Simulation summary

- initially bare amorphous HfO2 surface at an adsorbed HF coverage of 0.8 nm⁻², reaction HF(g) → HF(surface, split or whole), 1.20 nm² supercell: HSE06//r2SCAN+rVV10 (remark: not checked against measurements; one patch of a glass that a learned potential made) avg. reaction energy, zero to current coverage -2.62 eV
- H/Si(111), coverage 5.2 H nm⁻², adsorbed on the clean 2×2 adatom/rest-atom reconstruction, reaction 1/2 H2(g) → H(surface), 1.53 nm² supercell: RPBE//r2SCAN+rVV10 (remark: r2SCAN+rVV10 missed its lab check on metals; a rebuilt layer, which a real surface needn't reach) avg. reaction energy, zero to current coverage -0.77 eV, ΔEr averaged over the coverage interval starting at 3.9 nm⁻² and ending at this coverage -0.89 eV
- pristine rutile TiO2(110) after substitution of 2 F for each of 5.2 O/nm², reaction O(surface) + 2 HF(g) → 2 F(surface) + H2O(g), 1.15 nm² supercell: HSE06//r2SCAN+rVV10 (remark: not checked against measurements; sensitive to the slab's thickness) avg. reaction energy, zero to current coverage -1.27 eV, ΔEr averaged over the coverage interval starting at 3.5 nm⁻² and ending at this coverage -0.84 eV
- MgO(111) (hydroxylated, initial bridging OH: 13.1 nm⁻², HF adsorbed: 1.1 nm⁻²), reaction HF(g) → HF(surface, split or whole), 0.92 nm² supercell: r2SCAN+rVV10 (remark: not checked against measurements; a rebuilt layer, which a real surface needn't reach) avg. reaction energy, zero to current coverage -1.55 eV
- Ge(100) slab with F surface coverage of 12.5 atoms per square nanometre, built from the bare p(2×2) surface with buckled dimers, reaction HF(g) → F(surface) + 1/2 H2(g), 1.28 nm² supercell: rev-vdW-DF2//r2SCAN+rVV10 (remark: r2SCAN+rVV10 missed its lab check on metals; a rebuilt layer, which a real surface needn't reach) avg. reaction energy, zero to current coverage -0.61 eV
- low-quartz SiO2(0001), initially bare with surface Si-O-Si linkages, after 0.7 O per square nanometer are each substituted with 2 Cl, reaction O(surface) + Cl2(g) → 2 Cl(surface) + 1/2 O2(g), 1.44 nm² supercell: rev-vdW-DF2//r2SCAN+rVV10 (remark: not checked against measurements) avg. reaction energy, zero to current coverage 0.96 eV
- initially bare Ni(111), after adsorbing 28.9 H per nm², reaction H(g) → H(surface), 0.62 nm² cell: r2SCAN+rVV10 (remark: this method missed its lab check) avg. reaction energy, zero to current coverage -2.69 eV
- initially bare Al(110), after adsorbing 8.9 O per nm², reaction 1/2 O2(g) → O(surface), 0.90 nm² cell: rev-vdW-DF2//r2SCAN+rVV10 (remark: r2SCAN+rVV10 missed its lab check; a rebuilt layer, which a real surface needn't reach) avg. reaction energy, zero to current coverage -4.65 eV, ΔEr averaged over the coverage interval starting at 6.7 nm⁻² and ending at this coverage -4.78 eV